We ran r²SCAN + T-matrix and Boltzmann transport on Ru on Si's site in 4H-SiC (P63mc) (4H polytype, hexagonal (h) Si site, neutral, 1e20 defects/cm³, averaged over directions) (remark: this method missed its lab check) and found that its reduction of the lattice thermal conductivity at 300 K is 59 % and its added thermal resistivity at 300 K is 3.4 m K/kW.